DFT results

rev-vdW-DF2 run on WMoSe2Te2 (space group P3m1, no. 156), As incorporated on the Se sublattice (next to 3 W), doped with 12.5% arsenic finished: lattice parameter along the a axis = 3.428 Å, cell parameter along the c axis = 13.41 Å, average of the 3 shortest interatomic distances from the doping site = 2.545 Å, ΔV/V (per-atom volumes) = -0.738 %
PBE+D3(BJ) run on Pt4S2Se5Te (space group Cm), As substituting for S (site 1 of 2), 16.7% As finished: lattice parameter along the a axis = 11.76 Å, lattice constant b = 3.769 Å, cell parameter along the c axis = 11.68 Å, average of the 3 shortest interatomic distances from the doping site = 2.535 Å, ΔV/V (per-atom volumes) = -0.552 %
r2SCAN run on ScAlN2 (space group Cm, no. 8), Ge incorporated on the Al sublattice (site 1 of 2), 1 out of 9 finished: lattice parameter along the a axis = 5.908 Å, lattice constant b = 10.18 Å, cell parameter along the c axis = 4.814 Å, average of the 4 shortest interatomic distances from the doping site = 1.850 Å, ΔV/V (per-atom volumes) = -0.410 %
PBE run on W3MoSi8 (space group Immm, no. 71) finished: lattice parameter along the a axis = 4.565 Å, lattice constant b = 7.866 Å, cell parameter along the c axis = 9.128 Å, D_calc = 8.837 g/cc, nearest-neighbor distance averaged over all atoms = 2.607 Å, minimum distance between any two atoms = 2.595 Å
PBEsol run on Ga3AlN2P2 (space group Cmm2, no. 35), Zn incorporated on the Ga sublattice (site 2 of 2), doped with 8.33% zinc finished: lattice parameter along the a axis = 7.004 Å, lattice constant b = 6.881 Å, cell parameter along the c axis = 5.034 Å, average of the 4 shortest interatomic distances from the doping site = 2.206 Å, ΔV/V (per-atom volumes) = -0.385 %
PBE run on galena (lead sulfide) finished: lattice parameter along the a axis = 6.005 Å, D_calc = 7.339 g/cc, nearest-neighbor distance averaged over all atoms = 3.003 Å, mean interatomic distance between sulfur and its 6 nearest neighbouring atoms = 3.003 Å; vs experimental value: a = 5.936 Å (galena), density = 7.61 g/cm³ (298 K)
PBEsol run on CoNiSi2 (space group Pmn21) finished: lattice parameter along the a axis = 3.124 Å, lattice constant b = 5.179 Å, cell parameter along the c axis = 5.730 Å
r2SCAN+D3(BJ) run on Ga4Te3Se (space group P3m1), Cd substituting for Ga (site 3 of 4), 6.25% Cd finished: lattice parameter along the a axis = 4.028 Å, cell parameter along the c axis = 16.54 Å, average of the 4 shortest interatomic distances from the doping site = 2.703 Å, ΔV/V (per-atom volumes) = 0.469 %